Computed values

At the PBEsol+D3 level, ordered Cd0.5Hg0.5Te (No. 115) (remark: doubtful: it includes the strain energy of another functional's geometry) shows a ΔE_mix vs. F-43m CdTe and F-43m HgTe of 5.128 meV per atom.